First-principles data

Q: What does ωB97X-D3(BJ) give for the gas-phase protolysis SiCl(CH3)3 + CH3C(O)OH → SiCl(CH3)2(OC(CH3)(O)) + CH4?
A: The entropy of activation at 298 K and 1 bar (singlet pathway, from separated reactants) is -184.2 J/(mol K) and the zero-point energy of the singlet transition state relative to the separated reactants is -3.3 kJ mol⁻¹.